compound & space group & case & method & remark & result \\
\hline
ruthenium monosilicide & Pm$\bar{3}$m, #221 & Ag$_{Si}$ center & r2SCAN meta-GGA & not checked against measurements; may not be converged with the cell's size & solution energy of Ag relative to bulk Ag and bulk Si 2.20 eV \\
Ta2N & P-31m & In on Ta's site & PBEsol on r2SCAN geometries & not checked against measurements & solution energy of In relative to bulk In and bulk Ta 3.30 eV \\
tantalum disilicide & P6$_2$22, #180 & Ir$_{Ta}$ center & RPBE on r2SCAN geometries & not checked against measurements & solution energy of Ir relative to bulk Ir and bulk Ta 1.24 eV \\
zirconium disilicide & Cmcm, #63 & C bound to the Si vacancy, the lowest of the inequivalent Si sites, C next to 2 Si, including the vacancy's formation, C taken from CH4 with release of H2, removed Si referred to the pure element & PBEsol on rescaled r2SCAN geometries & not checked against measurements & dissolution energy neglecting zero-point vibrations 3.60 eV; solution energy including r2SCAN zero-point energy 3.01 eV \\